InRhZrMg (F-43m, #216) by mTASK => hole effective mass m$_h$* harmonically averaged over directions 0.706 mₑ
ZrCaSeO$_6$ (P312, #149), +0.8% biaxial strain parallel to (11-20) by HSE06 (remark: doubtful) => hole effective mass m$_h$* harmonically averaged over directions 5.507 mₑ
Al4PAsSb2 (Cm), -1.5% uniaxial strain along [001] by PBEsol => hole effective mass m$_h$* harmonically averaged over directions 0.228 mₑ, total energy per atom referenced to zero strain 1.645 meV atom⁻¹, σ (uniaxial, tension positive) -1.359 GPa
RhSrBaH$_5$ (Imm2, #44), +2.4% strain along [100], no Poisson relaxation by r²SCAN => hole effective mass m$_h$* harmonically averaged over directions 1.701 mₑ, total energy per atom referenced to zero strain 1.348 meV atom⁻¹, σ (uniaxial, tension positive) 1.451 GPa
SrCa2MoN4 (Pmn21), at 4 GPa by N12 => hole effective mass m$_h$* harmonically averaged over directions 2.352 mₑ
cadmium telluride (P-3m1, #164) by r²SCAN+D3(BJ) => hole effective mass m$_h$* harmonically averaged over directions 0.643 mₑ, Voigt–Reuss–Hill shear modulus 9.90 GPa, isotropic Young's modulus in the Voigt–Reuss–Hill (VRH) scheme 25.92 GPa, c$_{11}$ 52.63 GPa, c$_{12}$ 22.75 GPa [observed: CdTe (F-43m): shear modulus 13.9 GPa (polycrystal), Young's modulus 38 GPa (polycrystal, 298 K); CdTe (zincblende, F-43m): hole mass 0.66 m_e]
BiScBa$_2$O$_2$Te$_3$ (Cm, #8) by PBEsol (remark: doubtful) => hole effective mass m$_h$* harmonically averaged over directions 0.955 mₑ
Sn$_2$SrRb$_2$S$_4$ (C2/m, #12), biaxially strained by +2% in the (001) plane, cell otherwise fixed by WC => hole effective mass m$_h$* harmonically averaged over directions 0.651 mₑ
Ag2ScAlSTe3 (P1), on the lattice of Ag2AlGaSTe3 by r²SCAN => hole effective mass m$_h$* harmonically averaged over directions 0.846 mₑ
GeSi$_4$C$_5$ (P3m1, #156) by GFN1-xTB (tight binding) => hole effective mass m$_h$* harmonically averaged over directions 0.923 mₑ, Voigt–Reuss–Hill shear modulus 129.7 GPa, isotropic Young's modulus in the Voigt–Reuss–Hill (VRH) scheme 318.9 GPa, c$_{11}$ 387.7 GPa, c$_{12}$ 116.5 GPa
C$_{24}$H$_{56}$BiI$_9$N$_4$ (P-1, #2) by r²SCAN+SOC (remark: doubtful: the cell may not be fully relaxed) => hole effective mass m$_h$* harmonically averaged over directions 3.870 mₑ
CO (Pnma), at 1 GPa by BEEF-vdW (remark: doubtful) => hole effective mass m$_h$* harmonically averaged over directions 5.355 mₑ